r²SCAN + spin-orbit coupling predicts that tetragonal Fr2RbTaPo4 [I-42m] has a valence spin splitting of 1 meV, a valence spin splitting coefficient α of 0.10 eV Å, a conduction spin splitting of 4 meV and a conduction spin splitting coefficient α of 0.15 eV Å.
r²SCAN + spin-orbit coupling predicts that triclinic C6H9BrN4O [P-1] has a valence spin splitting of 0.00 meV, a valence spin splitting coefficient α of 0.00 eV Å, a conduction spin splitting of 0.00 meV and a conduction spin splitting coefficient α of 0.00 eV Å.
r²SCAN + spin-orbit coupling predicts that monoclinic Rh2S2IBr [Cm] has a valence spin splitting of 200 meV, a valence spin splitting coefficient α of 1.4 eV Å, a conduction spin splitting of 6 meV and a conduction spin splitting coefficient α of 0.17 eV Å.
r²SCAN + spin-orbit coupling predicts that triclinic C11H10ClN3O [P-1] has a valence spin splitting of 0.00 meV, a valence spin splitting coefficient α of 0.00 eV Å, a conduction spin splitting of 0.00 meV and a conduction spin splitting coefficient α of 0.00 eV Å.
r²SCAN + spin-orbit coupling predicts that LaTiNbO6 [Pna21] has a valence spin splitting of 5 meV and a conduction spin splitting of 0.00 meV.
r²SCAN + spin-orbit coupling predicts that AgPdAuO4 [Imma] has a valence spin splitting of 0.00 meV, a valence spin splitting coefficient α of 0.00 eV Å, a conduction spin splitting of 0.00 meV and a conduction spin splitting coefficient α of 0.00 eV Å.
r²SCAN + spin-orbit coupling predicts that rhombohedral BiMg2ScO6 [R3] has a valence spin splitting of 9 meV and a conduction spin splitting of 0.00 meV.
r²SCAN + spin-orbit coupling predicts that hexagonal K3Al2H9 [P6_3/mmc] has a valence spin splitting of 0.00 meV, a valence spin splitting coefficient α of 0.00 eV Å, a conduction spin splitting of 0.00 meV and a conduction spin splitting coefficient α of 0.00 eV Å.
r²SCAN + spin-orbit coupling predicts that orthorhombic Y2O3 (yttrium sesquioxide) [Pbca] has a valence spin splitting of 0.00 meV, a valence spin splitting coefficient α of 0.00 eV Å, a conduction spin splitting of 0.00 meV and a conduction spin splitting coefficient α of 0.00 eV Å.
r²SCAN + spin-orbit coupling gives Mg2GeO4 [Pnma] a valence spin splitting of 0.00 meV, a valence spin splitting coefficient α of 0.00 eV Å, a conduction spin splitting of 0.00 meV and a conduction spin splitting coefficient α of 0.00 eV Å.
r²SCAN + spin-orbit coupling predicts that C10H9ClO3 [P-1] has a valence spin splitting of 0.00 meV, a valence spin splitting coefficient α of 0.00 eV Å, a conduction spin splitting of 0.00 meV and a conduction spin splitting coefficient α of 0.00 eV Å.
r²SCAN + spin-orbit coupling gives Zn2CoAsO6 [C2/c] a valence spin splitting of 0.00 meV, a valence spin splitting coefficient α of 0.00 eV Å, a conduction spin splitting of 0.00 meV and a conduction spin splitting coefficient α of 0.00 eV Å.